SrAg2GaS4 (I-42m), (100)-oriented surface, t_film = 10.1 Å by DFT-HSE06 (remark: doubtful: the cells may differ in a second way, such as a distortion that only some of them made, so their differences needn't come from the stated change) → density of states within about 0.2 eV of the Fermi level 0.331 states/eV per atom
WIr8 (I4/mmm), (001)-oriented surface, t_film = 3.8 Å by r2SCAN+SOC (remark: doubtful) → density of states within about 0.2 eV of the Fermi level 1.517 states/eV per atom
Th2Pd2In (P4/mbm), (100) surface, 11.7 Å film by r2SCAN+D3(BJ)-ATM+SOC → density of states within about 0.2 eV of the Fermi level 0.811 states/eV per atom
MnZrS3 (P21/m), (001)-oriented surface, t_film = 14.4 Å by optB86b-vdW → density of states within about 0.2 eV of the Fermi level 0.173 states/eV per atom, spin polarisation near the Fermi level 31.62 %, largest spin moment on one atom 4.170 μB
YPt2GaGe (P4/nmm), (100)-oriented surface, t_film = 4.1 Å by HISS → density of states within about 0.2 eV of the Fermi level 0.400 states/eV per atom
MoRu3Al2 (P4/mmm) by DFT-PBEsol → density of states within about 0.2 eV of the Fermi level 0.654 states/eV per atom
AuAg (P-6m2), (11-20)-oriented surface, t_film = 4.3 Å by DFT-PBEsol → density of states within about 0.2 eV of the Fermi level 0.268 states/eV per atom
CoAg2Cu3 (P-3m1), (11-20)-oriented surface, t_film = 8.0 Å by WC → density of states within about 0.2 eV of the Fermi level 0.635 states/eV per atom, spin polarisation near the Fermi level -38.42 %, largest spin moment on one atom 1.806 μB